compound; symmetry; system; functional; IP [eV]
Sr2MnWO6; P21/c; (010) surface, ending in O over O, from the bulk band edges; HSE06; 5.91